{"compound": "a free-standing (100) film of 6 cation layers cut from polar orthorhombic (Pca21) HfO2", "system": "polar axis c, with 2 × (O replaced by NH) on each face per 25 Å² cell", "method": "r2SCAN+rVV10", "remark": "not checked against measurements; sensitive to the arrangement of H", "abs(E_vac(top face) − E_vac(bottom face)) [eV]": 0.00, "ionisation energy change ΔIE from the bare film (bulk band-edge reference, two-face average) [eV]": -2.13}
{"compound": "substrate-free Hf0.5Zr0.5O2 film 5 cation layers thick, cut parallel to the (-111) plane of the monoclinic P21/c crystal", "system": "Hf/Zr in alternate layers, double-sided adsorption, 3 H2O per side, cell area 44 Å²", "method": "r2SCAN+rVV10", "remark": "not checked against measurements; sensitive to the arrangement of H", "abs(E_vac(top face) − E_vac(bottom face)) [eV]": 0.01, "ionisation energy change ΔIE from the bare film (bulk band-edge reference, two-face average) [eV]": -1.07}
{"compound": "freestanding anatase (I41/amd) TiO2 (112) slab with 6 cation layers", "system": "H2O uptake: 1 per 29 Å² per face", "method": "PBEsol on r2SCAN+rVV10 geometries", "remark": "not checked against measurements; sensitive to the arrangement of H", "abs(E_vac(top face) − E_vac(bottom face)) [eV]": 0.00}
{"compound": "freestanding (110)-oriented tetragonal ZrO2 (P42/nmc) thin film with a thickness of 4 cation layers", "system": "top and bottom surfaces each with 2 H2O added per 26 Å², Miller indices of the 3.6 × 3.6 × 5.2 Å cell", "method": "r2SCAN on r2SCAN+rVV10 geometries", "remark": "not checked against measurements; sensitive to the arrangement of H", "abs(E_vac(top face) − E_vac(bottom face)) [eV]": 0.01}
{"compound": "free-standing (10-10)-cut membrane of corundum-structured Al2O3 (R-3c) comprising 12 cationic layers", "system": "top and bottom surfaces each with 3 NH3 added per 62 Å², Miller indices of the 4.8 × 4.8 × 13.0 Å cell", "method": "r2SCAN on r2SCAN+rVV10 geometries", "remark": "not checked against measurements; sensitive to the arrangement of H", "abs(E_vac(top face) − E_vac(bottom face)) [eV]": 0.00}